Computed values

## α-quartz silicon dioxide (P3_221, #154), K–Mg defect pair (K_i–Mg_Si), most stable configuration of each charge state
HSE results
remark: the supercell may bias an open shell's anisotropy; depends on the cell's size; not checked against measurements
defect level E(0/-1) − Ev, hydrostatic strain with ΔV/V₀ = -1.5%: 2.203 eV
defect level E(0/-1) − Ev, hydrostatic strain with ΔV/V₀ = +1.5%: 2.153 eV
CTL (0/-1) referenced to the valence band edge, -2% in-plane biaxial strain on (001): 2.225 eV
defect level E(0/-1) − Ev in the most stable orientation, uniaxially stressed along [100] to -1% strain: 2.180 eV
defect level E(0/-1) − Ev in the most stable orientation, uniaxially stressed along [100] to +1% strain: 2.166 eV